First-principles data

compound & symmetry & functional & volume [Å³ per atom] \\
\hline
PbSnSSe & #10 & SOGGA & 25.6 \\